Calculated properties

r²SCAN+rVV10 with the gap of HSE06, with independent particles predicts that CuInTe2 (I-42d) (gap: HSE06) has a thickness for an optical density of 3 at 193 nm of 49 nm, a film's refractive index n at 193 nm of 1.86 and a film's extinction coefficient k at 193 nm of 2.18. PBEsol, with independent particles predicts that TiVN2 (titanium vanadium nitride) (R-3m, rhombohedral) (gap: HSE06) has a thickness for an optical density of 3 at 193 nm of 48 nm, a film's refractive index n at 193 nm of 2.29 and a film's extinction coefficient k at 193 nm of 2.16. r²SCAN, with independent particles predicts that IrO2 (iridium oxide) (Pa-3, cubic) (gap: HSE06) has a thickness for an optical density of 3 at 193 nm of 55 nm, a film's refractive index n at 193 nm of 2.51 and a film's extinction coefficient k at 193 nm of 1.86. PBEsol, with independent particles gives TiW3P4 (titanium tungsten phosphide) (Pm, monoclinic) (gap: HSE06) a thickness for an optical density of 3 at 193 nm of 39 nm, a film's refractive index n at 193 nm of 2.55 and a film's extinction coefficient k at 193 nm of 2.60. PBEsol, with independent particles gives Ti3GaO (titanium gallium oxide) (Pm-3m, cubic) (gap: HSE06) a thickness for an optical density of 3 at 193 nm of 47 nm, a film's refractive index n at 193 nm of 0.72 and a film's extinction coefficient k at 193 nm of 2.41. r²SCAN, with independent particles gives the Sc-Pt-Cu compound Sc3PtCu2 (P-3m1, trigonal) (gap: HSE06) a thickness for an optical density of 3 at 193 nm of 42 nm, a film's refractive index n at 193 nm of 1.75 and a film's extinction coefficient k at 193 nm of 2.54. r²SCAN, with independent particles predicts that SrNi5As3 (strontium nickel arsenide) (Cmcm, orthorhombic) (gap: HSE06) has a thickness for an optical density of 3 at 193 nm of 67 nm, a film's refractive index n at 193 nm of 1.98 and a film's extinction coefficient k at 193 nm of 1.57. r²SCAN, with independent particles gives AsCuGeHf (P4/nmm, tetragonal) (gap: HSE06) a thickness for an optical density of 3 at 193 nm of 41 nm, a film's refractive index n at 193 nm of 1.94 and a film's extinction coefficient k at 193 nm of 2.55. r²SCAN+rVV10, with independent particles gives the Ca-Rh-Bi compound CaRhBi (Pnma, orthorhombic) (gap: HSE06) a thickness for an optical density of 3 at 193 nm of 62 nm, a film's refractive index n at 193 nm of 1.81 and a film's extinction coefficient k at 193 nm of 1.72. r²SCAN, with independent particles predicts that CaNiPd3O8 (calcium nickel palladium oxide) (R-3m, rhombohedral) (gap: own) has a thickness for an optical density of 3 at 193 nm of 79 nm, a film's refractive index n at 193 nm of 1.03 and a film's extinction coefficient k at 193 nm of 1.42. r²SCAN, with independent particles predicts that Sc3Bi2Te (C2/m) (gap: HSE06) has a thickness for an optical density of 3 at 193 nm of 56 nm, a film's refractive index n at 193 nm of 1.56 and a film's extinction coefficient k at 193 nm of 1.95. PBEsol, with independent particles predicts that C49-Si2Ti (gap: HSE06) has a thickness for an optical density of 3 at 193 nm of 31 nm, a film's refractive index n at 193 nm of 1.65 and a film's extinction coefficient k at 193 nm of 3.35. PBEsol, with independent particles gives the Co-Ni compound Co2Ni3 (I4/mmm, tetragonal) (gap: HSE06) a thickness for an optical density of 3 at 193 nm of 51 nm, a film's refractive index n at 193 nm of 1.34 and a film's extinction coefficient k at 193 nm of 2.13. r²SCAN, with independent particles gives Sc3Co4P4 (scandium cobalt phosphide) (Immm, orthorhombic) (gap: HSE06) a thickness for an optical density of 3 at 193 nm of 53 nm, a film's refractive index n at 193 nm of 2.01 and a film's extinction coefficient k at 193 nm of 1.99. r²SCAN, with independent particles predicts that Co21B6Sb2 (Fm-3m) (gap: HSE06) has a thickness for an optical density of 3 at 193 nm of 54 nm, a film's refractive index n at 193 nm of 1.84 and a film's extinction coefficient k at 193 nm of 1.97. r²SCAN, with independent particles gives the Hf-Bi compound HfBi (Cmcm, orthorhombic) (gap: HSE06) a thickness for an optical density of 3 at 193 nm of 40 nm, a film's refractive index n at 193 nm of 1.47 and a film's extinction coefficient k at 193 nm of 2.68. r²SCAN+rVV10, with independent particles predicts that In5Te6 (C2/m) (gap: HSE06) has a thickness for an optical density of 3 at 193 nm of 65 nm, a film's refractive index n at 193 nm of 1.34 and a film's extinction coefficient k at 193 nm of 1.69. r²SCAN, with independent particles gives Fe8Co2Ge (iron cobalt germanide) (C2/m, monoclinic) (gap: HSE06) a thickness for an optical density of 3 at 193 nm of 67 nm, a film's refractive index n at 193 nm of 1.43 and a film's extinction coefficient k at 193 nm of 1.64. r²SCAN with the gap of HSE06, with independent particles gives AgMg2InTe4 (silver magnesium indium telluride) (I-42m, tetragonal) (gap: HSE06) a thickness for an optical density of 3 at 193 nm of 47 nm, a film's refractive index n at 193 nm of 1.91 and a film's extinction coefficient k at 193 nm of 2.26. r²SCAN+rVV10, with independent particles predicts that chalcopyrite MgSb2Sn (gap: own) has a thickness for an optical density of 3 at 193 nm of 52 nm, a film's refractive index n at 193 nm of 0.93 and a film's extinction coefficient k at 193 nm of 2.16. r²SCAN, with independent particles gives B2 PtSc (Pm-3m, cubic) (gap: HSE06) a thickness for an optical density of 3 at 193 nm of 40 nm, a film's refractive index n at 193 nm of 1.61 and a film's extinction coefficient k at 193 nm of 2.69. PBEsol, with independent particles gives the Co-In-Sn compound Co3InSn2 (P6/mmm, hexagonal) (gap: HSE06) a thickness for an optical density of 3 at 193 nm of 44 nm, a film's refractive index n at 193 nm of 1.40 and a film's extinction coefficient k at 193 nm of 2.46. r²SCAN, with independent particles predicts that the Sc-Fe-Co compound ScFeCo2 (Fm-3m, cubic) (gap: HSE06) has a thickness for an optical density of 3 at 193 nm of 54 nm, a film's refractive index n at 193 nm of 0.80 and a film's extinction coefficient k at 193 nm of 2.12. r²SCAN+U with the gap of HSE06, with independent particles predicts that NiFe2O4 (P4122) (gap: HSE06) has a thickness for an optical density of 3 at 193 nm of 79 nm, a film's refractive index n at 193 nm of 2.04 and a film's extinction coefficient k at 193 nm of 1.34.